When the etch step (*Si)2(*SiH)SiH + HCl(g) → (*Si)2SiHCl + *SiH2 (HCl breaking the Si-Si dimer bond; biaxially strained by -2%) on Si(100)-(2×1), with one H on each dimer atom (1.14 nm² cell) is calculated with transition-state theory on rev-vdW-DF2//r²SCAN+rVV10 (remark: r2SCAN+rVV10 missed its lab check on barriers), the log10 of the reaction rate per free site in s⁻¹ from the gas phase at 1 Torr and 25 °C is -14.8, the log10 of the reaction rate per free site in s⁻¹ from the gas phase at 1 Torr and 250 °C is -7.1, the log10 of the reaction rate per free site in s⁻¹ from the gas phase at 1 Torr and 600 °C is -2.8 and the log₁₀[k(25 °C)/s⁻¹] for reaction from the adsorbed complex is -8.3.